First-principles data

CdZn4S4Se [R3m] by MACE-MPA-0 (machine-learned potential) -> energy of formation -0.7 eV/atom